Simulation summary

1. W3P2N (P-62c): rSCAN (remark: doubtful: it includes the strain energy of another functional's geometry) excess enthalpy over a mechanical mixture of P-6m2 WN and P-6m2 WP 260.7 meV atom⁻¹